{"formula": "reaction SiH3CH3* → CH3* + SiH3* on Ru/Si-terminated CsCl-type RuSi(110) precovered with 6.2 CO per nm²", "case": "0.97 nm² cell", "xc": "r2SCAN+rVV10//rev-vdW-DF2", "remark": "the same calculation in rev-vdW-DF2 missed its lab check on clean surfaces' barriers; it may split as it lands; the surface itself rearranges", "activation barrier from the adsorbed reactant [eV]": 1.55}
{"formula": "the reaction SiICH3* → SiCH3* + I* on Si-terminated HfSi(210) (axes b < c < a)", "xc": "r2SCAN+rVV10//rev-vdW-DF2", "remark": "the same calculation in rev-vdW-DF2 missed its lab check", "activation barrier from the adsorbed reactant [eV]": 0.17}
{"formula": "reaction Al(iPr-amd)I* → Al(iPr-amd)* + I* on Al/Cu-terminated η2-CuAl(001) (axes b < c < a)", "case": "iPr-amd: N,N'-diisopropylacetamidinate", "xc": "optB88-vdW//rev-vdW-DF2", "remark": "the same calculation in rev-vdW-DF2 missed its lab check; the top lies below the separated reactants or products", "activation barrier from the adsorbed reactant [eV]": 0.46}
{"formula": "the reaction Rh(acac)(cod)* → Rh(CH3C(O)CHC(CH2)O)(cod)* + H* on Rh(100)", "case": "acac: acetylacetonate, cod: 1,5-cyclooctadiene", "xc": "RPBE//rev-vdW-DF2", "activation barrier from the adsorbed reactant [eV]": 0.88, "energy of the transition state relative to the gas-phase reactant [eV]": 0.90}
{"formula": "the reaction Zr(CH3O)(MeCp)2(CH3)* → Zr(CH3O)(MeCp)2* + CH3* on Al-terminated D023-ZrAl3(110)", "xc": "optB88-vdW//rev-vdW-DF2", "remark": "the same calculation in rev-vdW-DF2 missed its lab check", "activation barrier from the adsorbed reactant [eV]": 0.47, "energy of the transition state relative to the gas-phase reactant [eV]": -1.00}
{"formula": "the reaction SiCl4* → SiCl3* + Cl* on Si-terminated tetragonal WSi2(112) precovered with 4.0 N(CH3)2 per nm²", "case": "1.24 nm² cell", "xc": "RPBE//rev-vdW-DF2", "remark": "the barrier may be too low, as DFT didn't follow the whole path; the reactant is unbound in this method, so this means little", "activation barrier from the adsorbed reactant [eV]": 1.00}
{"formula": "SiH2I2* dissociation into SiHI2* and H* on the Si-terminated (112) surface of tetragonal MoSi2 with 6.5 preadsorbed Br atoms per nm²", "case": "1.24 nm² cell", "xc": "optB88-vdW//rev-vdW-DF2", "remark": "the same calculation in rev-vdW-DF2 missed its lab check on clean surfaces' barriers; the surface itself rearranges; the layer has a lower arrangement that the search missed; the layer rearranges into a higher form than its reference, and a lower one may exist", "activation barrier from the adsorbed reactant [eV]": 1.61}
{"formula": "reaction TiCpCl3* → Ti(cyclo[CCHCHCHCH])Cl3* + H* on Si-terminated C54-TiSi2(111) precovered with 5.1 I per nm²", "case": "1.36 nm² cell", "xc": "optB88-vdW//rev-vdW-DF2", "remark": "the same calculation in rev-vdW-DF2 missed its lab check on clean surfaces' barriers; the barrier may be too high, as the path starts above the reactants' lowest state; the surface itself rearranges; the layer rearranges into a higher form than its reference, and a lower one may exist", "activation barrier from the adsorbed reactant [eV]": 1.72, "energy of the transition state relative to the gas-phase reactant [eV]": 0.96, "energy of the transition state less that on the clean surface, both relative to the gas [eV]": 0.63}
{"formula": "the reaction Al(CH3)2Cl2* → Al(CH3)2Cl* + Cl* on Al-terminated Ni2Al3(10-11)", "xc": "rev-vdW-DF2", "remark": "this method missed its lab check", "activation barrier from the adsorbed reactant [eV]": 0.11}
{"formula": "surface step SiCl2OC(CH3)(CHC(CH3)(O))* → acac* + SiCl2* on the Co/Si-terminated CoSi2(110) surface", "case": "acac: acetylacetonate", "xc": "rev-vdW-DF2", "remark": "this method missed its lab check", "activation barrier from the adsorbed reactant [eV]": 0.47}
{"formula": "surface reaction CH3CN(ads) → CH2CN(ads) + H(ads) on CoAl(110) (Al/Co termination, Al precoverage 14.3 nm⁻²)", "case": "0.91 nm² cell", "xc": "rev-vdW-DF2", "remark": "this method missed its lab check on clean surfaces' barriers", "activation barrier from the adsorbed reactant [eV]": 0.97, "reverse activation barrier from the separately adsorbed products [eV]": 1.29, "energy of the transition state relative to the gas-phase reactant [eV]": -0.42, "energy of the transition state less that on the clean surface, both relative to the gas [eV]": 0.34}
{"formula": "CH3OH* → CH3* + OH* on CH2CHCH2-precovered Ru(0001) (2.9 CH2CHCH2/nm²)", "case": "1.02 nm² cell", "xc": "rev-vdW-DF2", "remark": "this method missed its lab check on clean surfaces' barriers; the program warned about an electronic state; a lower path, on which other bonds change too, may exist", "activation barrier from the adsorbed reactant [eV]": 1.63, "reverse activation barrier from the separately adsorbed products [eV]": 2.56, "energy of the transition state relative to the gas-phase reactant [eV]": 1.07}
{"formula": "I loss from adsorbed AlI3 to give AlI2* and I* on the Al/Rh termination of RhAl(110) after preadsorption of 5.9 Cl atoms nm⁻²", "case": "1.01 nm² cell", "xc": "r2SCAN+rVV10//rev-vdW-DF2", "remark": "the same calculation in rev-vdW-DF2 missed its lab check on clean surfaces' barriers; an adsorbate has partly split; a ligand has nearly left the adsorbed molecule; the saddle has no imaginary mode on a rigid slab", "activation barrier from the adsorbed reactant [eV]": 0.54}
{"formula": "CC(O)O* dissociation into CO2* and C* on Pt(111)", "xc": "optB88-vdW//rev-vdW-DF2", "remark": "the same calculation in rev-vdW-DF2 missed its lab check", "activation barrier from the adsorbed reactant [eV]": 0.43}
{"formula": "N2O* dissociation to N2* + O* on Cl/Mo(110) with 8.9 Cl atoms/nm²", "case": "1.12 nm² cell", "xc": "r2SCAN+rVV10//rev-vdW-DF2", "remark": "the same calculation in rev-vdW-DF2 missed its lab check on clean surfaces' barriers; the layer rearranges into a higher form than its reference, and a lower one may exist; an adsorbed state may be short-lived; the barrier may be far too high, as the path may not begin at the reactant's lowest pose", "activation barrier from the adsorbed reactant [eV]": 0.46}
{"formula": "reaction Ru(acac)2(CO)2* → Ru(CH3C(O)CC(CH3)O)(acac)(CO)2* + H* on Al-terminated RuAl(100) precovered with 4.3 C2H5 per nm²", "case": "1.61 nm² cell, acac: acetylacetonate", "xc": "optB88-vdW//rev-vdW-DF2", "remark": "the same calculation in rev-vdW-DF2 missed its lab check on clean surfaces' barriers", "activation barrier from the adsorbed reactant [eV]": 0.48}
{"formula": "reaction Cu(CF3C(O)CC(CF3)O)(vtms)* → Cu(vtms)* + CF3C(O)CC(CF3)O* on Al/Cu-terminated θ-CuAl2(101)", "case": "vtms: vinyltrimethylsilane, SiC5H12", "xc": "RPBE//rev-vdW-DF2", "remark": "a bond is so stretched that an adsorbate may be little more than its pieces; the saddle has no imaginary mode on a rigid slab", "activation barrier from the adsorbed reactant [eV]": 0.06}
{"formula": "reaction Hf(HN(CH3)2)Cp(NH)* → HfCp(NH)* + HN(CH3)2* on Hf/N-terminated HfN(100)", "xc": "RPBE//rev-vdW-DF2", "activation barrier from the adsorbed reactant [eV]": 0.23}
{"formula": "SiH2I2* → SiHI2* + H* on Co/Si-terminated CoSi(100) with 1.9 (Cp) per nm² already adsorbed", "case": "1.56 nm² cell", "xc": "optB88-vdW//rev-vdW-DF2", "remark": "the same calculation in rev-vdW-DF2 missed its lab check on clean surfaces' barriers; it may split as it lands", "activation barrier from the adsorbed reactant [eV]": 0.41}
{"formula": "the reaction Ta(CH3)3Cl2* → Ta(CH3)2Cl2* + CH3* on Si-terminated TaSi2(10-12) precovered with 7.9 Cl per nm²", "case": "1.53 nm² cell", "xc": "r2SCAN+rVV10//rev-vdW-DF2", "remark": "the same calculation in rev-vdW-DF2 missed its lab check on clean surfaces' barriers; the surface itself rearranges; the layer rearranges into a lower form than its reference; counts from the reactant's rearranged layer; the top may be too high, as its layer is in a higher form than the reactant's; may include a further rebuilding of the surface; DFT didn't follow the whole path", "activation barrier from the adsorbed reactant [eV]": 1.03}
{"formula": "Cl loss from adsorbed Al(CH3)2Cl to give Al(CH3)2* and Cl* on the Al/Sc termination of Al3Sc(111) after preadsorption of 7.7 Br atoms nm⁻²", "case": "1.16 nm² cell", "xc": "RPBE//rev-vdW-DF2", "remark": "the saddle has no imaginary mode on a rigid slab; the saddle is mainly another motion than the bond's breaking; the reactant is unbound in this method, so this means little", "activation barrier from the adsorbed reactant [eV]": 1.64}
{"formula": "reaction Ir(EtCp)(chd)* → Ir(cyclo[C(CHCH3)CHCHCHCH])(chd)* + H* on Ir(111) precovered with 5.6 CO per nm²", "case": "1.61 nm² cell, chd: 1,3-cyclohexadiene", "xc": "rev-vdW-DF2", "remark": "this method missed its lab check on clean surfaces' barriers", "activation barrier from the adsorbed reactant [eV]": 0.79, "energy of the transition state less that on the clean surface, both relative to the gas [eV]": 0.26}
{"formula": "MoF6(ads) → MoF5(ads) + F(ads) on Si-terminated Mo5Si3(110)", "xc": "optB88-vdW//rev-vdW-DF2", "remark": "the same calculation in rev-vdW-DF2 missed its lab check; the saddle is mainly another motion than the bond's breaking; further bonds break past the saddle", "activation barrier from the adsorbed reactant [eV]": 0.46, "energy of the transition state relative to the gas-phase reactant [eV]": -1.29}
{"formula": "MoCl3* → MoCl2* + Cl* on Si-terminated Mo3Si(110) with 17.7 Si/nm² preadsorbed", "case": "1.35 nm² cell", "xc": "rev-vdW-DF2", "remark": "this method missed its lab check on clean surfaces' barriers; the surface itself rearranges; an adsorbed state may be short-lived; the search may have missed a lower arrangement of the layer", "activation barrier from the adsorbed reactant [eV]": 0.15, "reverse activation barrier from the separately adsorbed products [eV]": 0.85}